otherwise H-passivated Si(001)-2×1 surface, reaction SiCl4(g) → SiCl3* + Cl* (dissociative adsorption) at neighbouring atoms of two dimers in one row (bare Ge and bare Ge), A = 2.36 nm² per surface cell | r2SCAN+rVV10 | Si-Ge distance at the transition state (a bond that the reaction forms): 2.87 Å | Cl-Ge distance at the transition state (a bond that the reaction forms): 3.53 Å | Si-Cl distance at the transition state (a bond that the reaction breaks): 2.07 Å | lower bound on the transition state's imaginary frequency: 76 cm-1